Calculated properties

With DFT-PBEsol, we obtain for Co migration by the interstitial mechanism in monoclinic ZrO2 (space group P21/c) (path: the lowest for long-range travel within one plane, charge +3) (remark: a change of spin could lower the barrier; not checked against measurements) a migration barrier of 3.07 eV.
Calculations on thermal ALD of MoSi2 on Mo/Si-terminated tetragonal MoSi2(110) from MoI4, then SiH4, then H2 (doses: 10 Pa for 2 s then 100 Pa for 10 s then 100 Pa for 10 s, with 5 s purges) with a mean-field microkinetic model on optB88-vdW//rev-vdW-DF2 (worse than guessing on published processes) (remark: this model missed its lab check; growth from the precursor alone may be false; some by-products' volatility is assumed; self-limited growth) yield a net Mo atom uptake per ALD cycle at 400 °C of 5.9 atoms/nm² and a net Si atom uptake per ALD cycle at 400 °C of 12 atoms/nm².
With binary-encounter-Bethe (BEB) theory on G0W0 levels//ωB97X-D3(BJ), we obtain for gaseous Ge(OEt)2 (name: diethoxogermanium) (remark: not checked against measurements) a 10 eV total electron ionisation (EI) cross-section of 0.0329 Å², a 12 eV total electron ionisation (EI) cross-section of 0.637 Å², a 15 eV total electron ionisation (EI) cross-section of 2.42 Å², a 20 eV total electron ionisation (EI) cross-section of 6.49 Å², a 30 eV total electron ionisation (EI) cross-section of 12.5 Å² and a 50 eV total electron ionisation (EI) cross-section of 17.6 Å².
With hybrid DFT (HSE06), we obtain for Al on Si's site in ZrSiO4 (space group I41/amd) (charge 0, spin 1/2, about Cs symmetry, nucleus: Si with 4 O at 1.62 to 1.63 Å, 3.55 Å from the atom with the most spin, mean of 2 alike) (remark: a lower, rearranged state exists; the isotropic part lacks core polarization) a ²⁹Si A-tensor principal component of least magnitude of 0.45 MHz, a median-magnitude eigenvalue of A(²⁹Si) of 1.37 MHz and a ²⁹Si principal hyperfine coupling constant of largest magnitude of 1.43 MHz.
Calculations on a 180°-twisted (antiparallel) MgCl2 bilayer whose stacking slides from AbC AcB to AbC BaC (bottom-up stacking notation, uppercase anions) with DFT (LDA) (remark: not checked against measurements) yield a shear domain wall energy γ_DW from the Frenkel-Kontorova model of 0.403 eV/nm, an E_DW (tensile wall, FK model) of 0.649 eV/nm and a width of a tensile stacking boundary according to the Frenkel-Kontorova model of 5.96 nm.
Calculations on the aqueous cleavage of the Ge-Ge bond of GeH-Ge at a corner of a ten-atom cage cut from germanium and capped with H, as on a (111) face (a cluster model of germanium) by F⁻ (3 additional explicit water molecules, 1 M etchant, direct pathway without adduct formation) with r2SCAN-D4/SMD//B3LYP-D4 (remark: this method missed its lab check) yield a Gibbs free energy of the reactant complex relative to the separated reactants at 25 °C of 29.1 kJ mol⁻¹, a Gibbs free energy of the intermediate (bond cleaved, new group on the central atom) relative to the separated reactants at 25 °C of 126.8 kJ mol⁻¹, a free energy of the second transition state (Ge–O bond formation and hydrogen transfer) with respect to the isolated reactants at 25 °C of 148.1 kJ mol⁻¹ and a ΔG(separated reactants → product complex) at 25 °C of 86.8 kJ mol⁻¹.
With RPBE on r2SCAN geometries, we obtain for the recoil ejection of H from the surface of Si(110), with one H on each top Si atom, then modified (added H: 4.8 per nm²) (kick along the outward normal to the H atom, which has 1 H-Si bond to the surface and is outermost, 1.25 nm² cell at 0 K) (remark: the same calculation in r2SCAN missed its lab check on differences between elements' cohesive energies) a frozen-geometry removal energy E_rem of neutral H of 3.68 eV.
With RPBE//rev-vdW-DF2, we obtain for formation of cyclo[CH2CH2CH2CHCHCH]* and H* from cyclo[CH2CH2CH2CH2CHCH]* on the Pt(111) facet (remark: not checked against measurements) a Δ_rE for separately adsorbed species of 0.07 eV.
Calculations on a regular Si-O bond near the interface of orthorhombic Hf0.5Zr0.5O2(100) on amorphous SiO2 (0.6 Å into the amorphous SiO2 from interface 1, total charge 0, reaction: among the atoms of Si-O + NH3, a step that breaks Hf-O, Hf-O and N-H and forms Hf-O and O-H) with HISS (remark: one path at one site in one model; not checked against measurements) yield a relative energy of the initial state (zero: separated neutral site and NH3 gas molecule) of -1.47 eV and a final-state energy relative to the isolated neutral site and gas-phase NH3 of 1.04 eV.
Calculations on an ordered monolayer of the phosphonic acid C18H39O3P (R-PO(OH)2 → RPO3H* + H*, R = octadecyl, H* on a surface anion) on clean rutile TiO2(110) (grafting density 5.23 molecules/nm², 2 per simulation cell) with rev-vdW-DF2 (remark: this kind of calculation missed its lab check; sensitive to the slab's thickness; such changes were mostly too negative; not every molecule is bonded to the surface; protons moved, so the layer isn't quite the equation's product) yield a coating-induced work function change Δφ from the vacuum level shift under flat-band conditions of -1.60 eV.
With DFT-PBEsol, we obtain for AlN:Ca,Si (16.7 and 16.7 cat%, respectively), layered hexagonal structure with the layers fixed flat (ε_xx = ε_yy = +3% referred to the wurtzite phase's (0001) plane, one SQS realization, Al32Ca8Si8N48) (remark: not checked against measurements) an a of 3.283 Å and a cell parameter c of 4.407 Å.
With DFT (LDA), we obtain for Y/H co-substituted polar orthorhombic HfO2, Y at 3.12% of the cation sublattice and H at 1.56% of the anion sublattice (σ = 0, one Hf31YO63H SQS supercell, coherent polarization reversal with polar/spacer layer exchange) (remark: not checked against measurements; another path to the same state is lower) a ferroelectric switching barrier of 137.6 meV per formula unit.
Calculations on the band of the bend of OH bonded to two Al (mixed with the bend of OH bonded to two Al and Ru; the lower in wavenumber of 2 such; one mode per cell) at the reacting site after the step O-H* + RuCp2 → O-Ru(C5H5)* + CpH on α-Al2O3(0001) (hydroxylated, bridging OH: 15.3 nm⁻²) (lateral cell size 1.4 nm²) with r2SCAN+rVV10 (remark: such values missed their lab check in r2SCAN+rVV10; the product may have lower forms; less sure, as it couples to atoms that were held) yield a harmonic vibrational wavenumber ν̃ of 592 cm^-1.
Calculations on an O atom (neighbours Ga at 1.83 Å (which has 4 O), Ga at 1.83 Å (4 O), Zn at 2.05 Å (5 O)) in amorphous Ga-Zn oxide (Ga:Zn = 1:1) (defect-free, quenched sample 1, 1 eV broadening, energy scale calibrated to ZnO's measured peak) with r2SCAN with half a core hole (remark: not checked against measurements; a learned potential made the glass) yield an oxygen K-edge photoabsorption cross section at peak 1 of 3 of 1.26 Mb, an O K-edge XAS intensity at the top of peak 2 of 3 (as a cross section) of 1.10 Mb and a σ_peak (O K-edge XAS, peak 3 of 3) of 0.71 Mb.
With vdW-DF2, we obtain for dicobalt hexacarbonyl tert-butylacetylene adsorbed on bare TiN(111), ending in Ti (molecular adsorption, coverage 0.68 nm⁻²) (remark: the same calculation in r2SCAN+rVV10 missed its lab check; partly dissociated, with a bond stretched by over 18%; at best metastable, as a reacted form is lower in r2SCAN+rVV10) an adsorption energy (negative if bound) of -10.26 eV.
With G0W0@ωB97X-D3(BJ)//ωB97X-D3(BJ), we obtain for gaseous AsMe2Ph (name: dimethyl(phenyl)arsine) a negative of the energy of occupied level 7 relative to vacuum, counted from the highest, degenerate levels grouped of 13.3 eV, a negative of the energy of occupied level 8 relative to vacuum, counted from the highest, degenerate levels grouped of 13.9 eV, a negative of the energy of occupied level 9 relative to vacuum, counted from the highest, degenerate levels grouped of 14.4 eV, a negative of the energy of occupied level 10 relative to vacuum, counted from the highest, degenerate levels grouped of 14.6 eV, a negative of the energy of occupied level 11 relative to vacuum, counted from the highest, degenerate levels grouped of 15.2 eV and a negative of the energy of occupied level 12 relative to vacuum, counted from the highest, degenerate levels grouped of 16.8 eV.
With r2SCAN ΔSCF, we obtain for an O atom (neighbours Zn at 1.90 Å (which has 4 O), In at 2.18 Å (5 O), In at 2.22 Å (6 O), In at 2.40 Å (6 O)) in amorphous In-Zn mixed oxide with a molar In-to-Zn ratio of 2:1 (non-defective cell, melt-quench realization 7) (remark: not checked against measurements; a learned potential made the glass) a XPS chemical shift ΔE_b of the O 1s level relative to its mean in the defect-free film of 0.43 eV.
With RPBE on r2SCAN geometries, we obtain for Ru migration by the vacancy mechanism in NbAl3 (space group I4/mmm) (starting from Ru on Al's site and a vacancy of Al, whose lowest pair has Ru moved to Nb's site, rich limits set by the pure elements or spontaneous vacancies, ignoring other compounds) (remark: the same calculation in r2SCAN missed its lab check; diffusion in real samples may be far faster) a Q with thermal equilibrium vacancies (Nb-rich limit) of 2.64 eV and a Q with thermal equilibrium vacancies (Al-rich limit) of 3.19 eV.
With BEEF-vdW on rev-vdW-DF2 geometries, we obtain for an ordered monolayer of the carboxylic acid C12H22O2 (R-COOH → RCOO* + ½ H2, R = undec-10-enyl) on clean Cu(100) (remark: not checked against measurements; a small difference, which magnifies errors) an incremental reaction energy per added molecule (3.94 → 4.51 nm⁻², negative if exothermic) of -2.6 eV and an incremental reaction energy per added molecule (4.51 → 5.26 nm⁻², negative if exothermic) of 0.4 eV.
With LC-ωPBE-D3(BJ)/SMD//B3LYP-D4, we obtain for the aqueous oxidation of the Si-C bond in Si(OH)2F-CH2SiH3, a cluster model of SiC or SiCO, by H2SO5 (multi-step oxidation pathway, 3 extra explicit waters, 1 mol L⁻¹ pre-associated etchant) (remark: this method missed its lab check) a maximum Gibbs energy rise from the reactants or any minimum to a later transition state at 25 °C of 158.1 kJ mol⁻¹ and a log10 of the pseudo-first-order Eyring rate constant per bond in s⁻¹ at 25 °C and 1 mol/L preassociated etchant of -14.9.
Calculations on solute Pd atoms in molybdenum phosphide (space group P-6m2, no. 187) (chemical potentials bounded by the elemental phases or spontaneous vacancy formation, competing compounds not considered) with optB86b-vdW on r2SCAN geometries (remark: the same calculation in r2SCAN missed its lab check; this route is in doubt) yield an activation energy for Mo-vacancy-mediated diffusion at equilibrium under Mo-rich conditions, referenced to the most stable site of 5.94 eV and an activation energy for Mo-vacancy-mediated diffusion at equilibrium under P-rich conditions, referenced to the most stable site of 4.57 eV.
With r2SCAN+rVV10, we obtain for the etch step Br2(g) → Br (on 1 As) + Br (on 1 In) (Br2 breaking its Br-Br bond) on adsorbate-free InAs(110) (periodic slab with a lateral area of 1.57 nm²) (remark: charges from the smooth valence density) a net Bader charge on the atoms originating from the gas, with the products adsorbed of -0.94 e.
Calculations on an O atom (bonded to 2 In and 2 Zn at 2.09 to 2.17 Å) in amorphous In-Zn mixed oxide with a molar In-to-Zn ratio of 5:1 (non-defective cell, melt-quench realization 3) with r2SCAN with semicore states (remark: such values missed their lab check; a learned potential made the glass) yield a ¹⁷O quadrupolar coupling constant C_Q of 3.07 MHz.
Calculations on cyclo[C(CH2)CHCHCHCH]* + O* → cyclo[C(CH)CHCHCHCH]* + OH* on Ir(100) with optB88-vdW//rev-vdW-DF2 (remark: not checked against measurements) yield a Δ_rE for separately adsorbed species of 0.19 eV.
With r2SCAN+rVV10, we obtain for the reaction AlHMe2 → AlMe2* + H* (dissociative adsorption) on bare W(110) (1.13 nm² cell) (remark: this method missed its lab check on barriers; a barrierless path may exist; a lower path may exist) an energy barrier measured from the adsorbed state of 0.11 eV, a relative energy of the transition state (zero = separated reactants) of -2.99 eV and an activation energy for the back reaction of 0.20 eV.
With r2SCAN+rVV10//rev-vdW-DF2, we obtain for bond scission in CH3OH* to give CH3* and OH* on Rh(111) with a pre-existing CH2CHCH2 adlayer of density 3.0 nm⁻² (simulation cell of 1.01 nm² in the surface plane) (remark: not checked against measurements; the slab's lower magnetic state isn't used) a Δ_rE for separately adsorbed species of -0.36 eV.
With harmonic transition-state theory on rev-vdW-DF2, we obtain for the reaction CH3CH2I* → C2H5* + I* on Mo(110) with 1.1 toluene per nm² preadsorbed (simulation cell of 1.75 nm² in the surface plane) (remark: this method missed its lab check on clean surfaces' barriers; any barrier to entering the layer is left out; further bonds break past the saddle) a log10 of the unblocked reaction probability per gas-surface encounter at 300 °C (no blocking by the layer) of 0.0.
With rev-vdW-DF2//r2SCAN+rVV10, we obtain for MeOH adsorbed on bare amorphous HfO2 (molecular adsorption, coverage 0.84 nm⁻²) (remark: not checked against measurements; one small patch, and a learned potential made the glass; at best metastable, as a reacted form is lower in r2SCAN+rVV10) an adsorption energy (negative if bound) of -1.66 eV.
With rev-vdW-DF2, we obtain for SiH2Cl2 adsorbed on Si-terminated IrSi(011) (axes b < a < c) precovered with 10.2 F per nm² (1.57 nm² cell) (remark: this method missed its lab check on clean surfaces; the surface itself rearranges; the layer rearranges into a lower form than its reference; an adsorbed state may be short-lived; it may split as it lands; the layer has a lower arrangement that the search missed; the search may have missed a lower arrangement of the layer; may include a further rebuilding of the surface) an adsorption energy E_ads (negative = bound) of -0.10 eV.
Calculations on Ge on Si's site next to Hf on Si's site in β-Si3N4 (space group P63/m) (net spin 1 μB at charge -1 and 0 μB at charge -2, in a metastable form at charge -1) with DFT (r2SCAN) (remark: it has rearranged away from the named sites; one charge is never the lowest (negative U); this method missed its lab check) yield a transition level ε(−/2−) measured from the VBM of 2.30 eV and a transition level ε(−/2−) measured down from the CBM of 2.69 eV.
With r2SCAN+rVV10, we obtain for a single GeTe sheet adopting the SnS crystal structure (PE phase, fully optimized cell) (remark: not checked against measurements; the gap closes, so it's sensitive to the k-mesh) an energy difference ΔE relative to the polar phase of 61.91 meV per 4-atom cell.
With HSE06 at r2SCAN's lattice, we obtain for F on C's site next to interstitial O in 4H-SiC (space group P63mc) (4H polytype, charge 0, Cs symmetry) an average O–Si bond length (2 bonds of the defect O, 96-site supercell, single k-point) of 1.640 Å and an average F–Si bond length (2 bonds of the defect F, 96-site supercell, single k-point) of 1.773 Å.